Computed values

BrClCuLi<sub>4</sub>N (No. 44), +0.5% (010) biaxial strain by DFT (PBEsol) (remark: doubtful) => average high-frequency dielectric constant 4.607, n<sub>∞</sub> (orientational average) 2.146
O<sub>2</sub>SSe<sub>5</sub>Si<sub>4</sub> (No. 5) by DFT (PBEsol) => average high-frequency dielectric constant 5.389, n<sub>∞</sub> (orientational average) 2.321
Al<sub>4</sub>GaP<sub>5</sub> (No. 82) by DFT (PBEsol) => average high-frequency dielectric constant 8.730, n<sub>∞</sub> (orientational average) 2.955
Sr3Y2Ag2O5Se2 (I4/mmm) by DFT (PBEsol) (remark: doubtful) => average high-frequency dielectric constant 5.888, n<sub>∞</sub> (orientational average) 2.426
AlAsGaIn<sub>2</sub>P<sub>3</sub> (No. 8), +1% (010) biaxial strain by DFT (PBEsol) (remark: doubtful) => average high-frequency dielectric constant 11.10, n<sub>∞</sub> (orientational average) 3.332
Al<sub>5</sub>As<sub>4</sub>P (No. 160) by DFT (PBEsol) (remark: doubtful: two programs disagree under PBEsol) => average high-frequency dielectric constant 9.250
Al<sub>5</sub>C<sub>3</sub>N (No. 186), +3% (10-10) biaxial strain by r2SCAN+D3(BJ)-ATM => average high-frequency dielectric constant 6.658, n<sub>∞</sub> (orientational average) 2.580
Sc2SbAsSe6 (Pm) by N12 (remark: doubtful) => average high-frequency dielectric constant 14.36, n<sub>∞</sub> (orientational average) 3.789
MgTe (No. 8) by EV93 => average high-frequency dielectric constant 5.074, n<sub>∞</sub> (orientational average) 2.253
HgMgS<sub>4</sub>Zn<sub>2</sub> (No. 160) by DFT (PBEsol) (remark: doubtful) => average high-frequency dielectric constant 6.371, direction-averaged lattice contribution to the thermal conductivity at 300 K 2.802 W m⁻¹ K⁻¹, phonon thermal conductivity perpendicular to the c-axis at 300 K 3.867 W m⁻¹ K⁻¹, mean κ<sub>lat</sub> of the monoisotopic crystal at T = 300 K 2.890 W m⁻¹ K⁻¹, n<sub>∞</sub> (orientational average) 2.524
Tl2InH3F6 (C2/m) by N12 => average high-frequency dielectric constant 2.418, n<sub>∞</sub> (orientational average) 1.555
CsBeBrCl2 (Cc) by DFT (r2SCAN) => average high-frequency dielectric constant 2.556, n<sub>∞</sub> (orientational average) 1.599
NbO<sub>12</sub>Ta<sub>5</sub>Zr<sub>2</sub> (No. 1) by DFT (r2SCAN) => average high-frequency dielectric constant 6.233, n<sub>∞</sub> (orientational average) 2.497
AuLa<sub>2</sub>LiO<sub>2</sub>S<sub>2</sub> (No. 115) by DFT (r2SCAN) => average high-frequency dielectric constant 6.297, n<sub>∞</sub> (orientational average) 2.509
Rb<sub>2</sub>SnTe<sub>4</sub>Zn (No. 121) by r2SCAN+D3(BJ)-ATM => average high-frequency dielectric constant 6.621, n<sub>∞</sub> (orientational average) 2.573
F<sub>6</sub>InSb (No. 12), [100]–[010] shear strain: +1.5% by DFT (PBEsol) => average high-frequency dielectric constant 2.787, n<sub>∞</sub> (orientational average) 1.669
Cd<sub>2</sub>MgTe<sub>4</sub>Zn (No. 8), +3% (010) biaxial strain by DFT (r2SCAN) (remark: doubtful) => average high-frequency dielectric constant 6.942, n<sub>∞</sub> (orientational average) 2.635
Br<sub>2</sub>ILi (No. 194) by DFT (r2SCAN) (remark: doubtful) => average high-frequency dielectric constant 4.439, n<sub>∞</sub> (orientational average) 2.107
AlNaSe<sub>2</sub> (No. 122) by DFT (PBEsol) => average high-frequency dielectric constant 4.877, n<sub>∞</sub> (orientational average) 2.208, refractive index difference n<sub>e</sub> − n<sub>o</sub> -0.006
Ca<sub>4</sub>S<sub>5</sub>Sr<sub>2</sub>Te (No. 5) by r2SCAN+D3(BJ) => average high-frequency dielectric constant 4.730, n<sub>∞</sub> (orientational average) 2.175
AuF<sub>6</sub>Ta (No. 132) by DFT (PBEsol) => average high-frequency dielectric constant 3.023, n<sub>∞</sub> (orientational average) 1.739, refractive index difference n<sub>e</sub> − n<sub>o</sub> -0.009, softest optical mode frequency at q = 0 (negative if unstable) -27.19 cm^-1
AsGa<sub>3</sub>In<sub>2</sub>P<sub>4</sub> (No. 44) by DFT (PBEsol) (remark: doubtful) => average high-frequency dielectric constant 11.72, n<sub>∞</sub> (orientational average) 3.423
BeCd<sub>2</sub>MgSe<sub>2</sub>Te<sub>2</sub> (No. 35) by DFT (r2SCAN) => average high-frequency dielectric constant 6.290, n<sub>∞</sub> (orientational average) 2.508
Ga<sub>4</sub>O<sub>8</sub>Si (No. 12) by DFT (r2SCAN) => average high-frequency dielectric constant 3.469, n<sub>∞</sub> (orientational average) 1.863
GeHfO<sub>8</sub>SiZr (No. 119) by DFT (LDA) => average high-frequency dielectric constant 4.207, n<sub>∞</sub> (orientational average) 2.051, refractive index difference n<sub>e</sub> − n<sub>o</sub> 0.074
GeO<sub>8</sub>Zr<sub>3</sub> (No. 121) by r2SCAN+D3(BJ)-ATM => average high-frequency dielectric constant 4.784, n<sub>∞</sub> (orientational average) 2.187, refractive index difference n<sub>e</sub> − n<sub>o</sub> -0.086
Mg<sub>3</sub>S<sub>2</sub>Se<sub>2</sub>Zn (No. 5) by DFT (r2SCAN) => average high-frequency dielectric constant 4.415, n<sub>∞</sub> (orientational average) 2.101
CCuNTe (No. 160) by EV93 => average high-frequency dielectric constant 5.095, n<sub>∞</sub> (orientational average) 2.257
Ca3AsClBr2 (P4/mmm) by PBEsol+D3(BJ) => average high-frequency dielectric constant 4.992, n<sub>∞</sub> (orientational average) 2.234, refractive index difference n<sub>e</sub> − n<sub>o</sub> 0.054
GeMg<sub>2</sub>PSb<sub>3</sub>Si (No. 1) by r2SCAN+D3(BJ) (remark: doubtful) => average high-frequency dielectric constant 11.33, n<sub>∞</sub> (orientational average) 3.366
BaVPO6 (P312), on the lattice of BaVAsO6 by DFT (PBEsol) (remark: doubtful) => average high-frequency dielectric constant 4.727, n<sub>∞</sub> (orientational average) 2.174
AsCl<sub>4</sub>Rb (No. 5) by DFT (PBEsol) => average high-frequency dielectric constant 3.021, n<sub>∞</sub> (orientational average) 1.738